Formula	Space group	System	Theory	Result
SnIrCuSe₄	Imma	-	MACE-MPA-0 (machine-learned potential)	mean atomic volume 22.2 Å³ per atom
CsPo	Pbam	-	r²SCAN	calculated minimum direct energy gap 1.064 eV
Sn6S2PoTe3	C2/m	-	SCAN	reflectance (589 nm) 69.18 %; n at 589 nm 3.817; absorption index k at 589 nm 5.132; n at 193 nm 1.244; absorption index k at 193 nm 1.413
ordered Ga₀.₄Al₀.₆P	R3m	+3.6% uniaxial strain along [11-20], other dimensions held	GGA-PBEsol	CBM effective mass 0.35 m0